Calculated properties

According to PBEsol, RbTaF₆ (Fm3̄m, no. 225) (remark: doubtful: two programs disagree under PBEsol) has a min. optical phonon freq. at Γ (imag. as negative) of 20.05 cm^-1.